Calculated properties

r²SCAN predicts that Rh4NiSi2 (R-3m) has a density of states within about 0.4 eV of the Fermi level of 0.731 states/eV per atom.